Task: estimate the LDA result for Sn₄Sb₂BrCl (space group P2/m) (remark: doubtful: it includes the strain energy of another functional's geometry).
Answer: mixing energy relative to Sn₂SbCl and Sn₂SbBr in the R3̄m structure 3.195 meV/atom